First-principles data

PrLiO2 (#14) by MACE-MPA-0 (machine-learned potential) -> V/N 12.9 A^3/atom
Ga2Pd3Ba (#191), Si-on-Ga substitution (Si_{Ga}), 1 out of 12 by vdW-DF2 (remark: doubtful: it includes the strain energy of another functional's geometry) -> substitutional energy 0.35 eV
LaVO3 (Pnma), P substituting for O (5-fold site), 1 in 24 by PBEsol (remark: not the ground state; doubtful: the moment doesn't fit the electron count, so bands are partly filled on this k-mesh) -> mean density of states in a window of roughly ±0.4 eV centred on EF 0.508 states/eV per atom, near-EF spin polarization 77.10 %, net spin magnetisation per cell 14.82 Bohr magnetons, largest atomic spin magnetic moment 1.484 Bohr magnetons
ZrCrCN (#160) by PBEsol (remark: not the ground state) -> longitudinal wave speed cL in a polycrystal 8.127 km/s, shear sound speed (polycrystalline) 4.851 km/s, Debye temperature from elastic wave velocities 732.6 K
Mn2LaSr2O7 (#107), neutral La vacancy (V_{La}), cell size N_atoms = 48 by PBEsol+DMFT -> maximum long-time d-shell magnetic moment in the paramagnetic phase 3.080 Bohr magnetons, largest instantaneous d-shell moment m_inst 3.288 Bohr magnetons
CoIr2Ti4 (#166), neutral Co-on-Ir antisite (Co_{Ir}), relative to the pure elements, supercell of 28 atoms by r2SCAN -> formation energy E_f 1.72 eV
Al8C3N4 (#166), Br-on-N substitution (Br_{N}) (site 2 of 2), doped with 8.33% bromine by HSEsol -> mean density of states in a window of roughly ±0.4 eV centred on EF 0.029 states/eV per atom
NpIr2Si2 (Cmme), neutral Si vacancy (4-fold site), 30-atom cell by r2SCAN (remark: not the ground state) -> mean density of states in a window of roughly ±0.4 eV centred on EF 0.620 states/eV per atom, near-EF spin polarization 31.14 %, net spin magnetisation per cell 21.59 Bohr magnetons, largest atomic spin magnetic moment 3.590 Bohr magnetons
Ba2PoMnO6 (Fm-3m), (110) surface, 5.8 Å film by PBEsol (remark: not the ground state) -> E_vac − E_CBM 3.27 eV
body-centered cubic Na, substitutional Bi impurity (Bi_{Na}), 1 out of 32 by PBEsol (remark: doubtful: the k-mesh, or the interpolation on it, may be too coarse) -> mean density of states in a window of roughly ±0.4 eV centred on EF 0.486 states/eV per atom
Zn3Mg2Se2Te3 (#160), (11-20) surface plane, 8.5 Å thick layer by HSE06 -> ionization energy 5.99 eV
Ga4InIr5 (#123), (101) surface plane, 11.8 Å thick layer by r2SCAN (remark: doubtful) -> mean density of states in a window of roughly ±0.2 eV centred on EF 0.375 states/eV per atom